Computed values

Calculations on trigonal TiZrHfBa3O9 [P3m1, no. 156] (+2% biaxial strain in the (0001) plane) with DFT-PBEsol yield a computed smallest direct gap of 2.534 eV.
With rVV10, we obtain for orthorhombic Bi2S3 (+2.4% shear strain between [010] and [100]) a computed smallest direct gap of 1.259 eV. Experiment gives Bi2S3 (Pnma) a smallest direct gap of 1.7 eV (electrodeposited film).
Calculations on orthorhombic C3S2 [Cmce, no. 64] (at 1 GPa) with r2SCANh yield a computed smallest direct gap of 2.531 eV.
With HSEsol, we obtain for AlSb [F-43m] (-2% biaxial strain in the (111) plane) a computed smallest direct gap of 2.216 eV. Experiment gives unstrained AlSb (sphalerite, F-43m) a smallest direct gap of 2.38 eV.